Simulation summary

Calculations on ordered Ga0.25Al0.75P0.5As0.5 (Pmm2) with GW (G0W0@r2SCAN) yield a theoretical smallest direct gap of 2.209 eV. With MACE-MPA-0 (machine-learned potential), we obtain for ordered Sn0.5Ge0.5O2 (Pmmm) (+1.5% uniaxial deformation along [100]) (remark: without LO-TO splitting) a highest zone-center phonon frequency of 800 cm⁻¹. Calculations on Cu3Al2GaS6 (C2/m) with DFT-PBEsol yield a transverse speed of sound in a polycrystal of 2.484 km/s and an elastic Debye temperature of 315.3 K. With PET-MAD-S 1.6+D3(BJ) (machine-learned potential), we obtain for LiCaP (P-62m) an elastic constant C44 of 51.53 GPa, a Poisson's ratio (Hill average) of 0.174, a longitudinal speed of sound in a polycrystal of 6.938 km/s, a transverse speed of sound in a polycrystal of 4.358 km/s and an elastic Debye temperature of 535.3 K. With BLYP, we obtain for aluminum vanadate (AlVO4) (F-43m) a mean electron effective mass of 3.71 electron masses. Calculations on Ba2SrLa3Ca6 (I4mm) with DFT-HSE06 yield a volume of 47.0 Å³ per atom. Calculations on LiNbPtZn (F-43m) with PET-OMat-S (machine-learned potential) yield a formation energy of -0.46 eV per atom. With DFT-PBEsol, we obtain for Pt2CuAl (I4/mmm) a volume of 13.6 Å³ per atom. Calculations on TiSiCSn (R3m) with DFT-PBEsol yield a lowest optical phonon at the zone centre (negative if imaginary) of 54.73 cm⁻¹. Calculations on SrInClBr2 (P2_1/m) ((001)-plane biaxial strain: -1.2%) with HSE12s yield a theoretical smallest direct gap of 3.622 eV. Calculations on Rb3GaH6 (Fm-3m) with DFT-r2SCAN yield a formation energy of -0.16 eV per atom. With rVV10, we obtain for Au2CS3 (P2_1/m) (remark: without LO-TO splitting) a highest zone-center phonon frequency of 894 cm⁻¹.